First-principles data

r2SCAN+rVV10 run on LiTl₂HgBr₅ in Cmc2₁ finished: average QTAIM atomic volume of Li = 3.8 Å^3, average QTAIM atomic volume of Tl = 30.6 Å^3, average QTAIM atomic volume of Hg = 21.5 Å^3, average QTAIM atomic volume of Br = 36.2 Å^3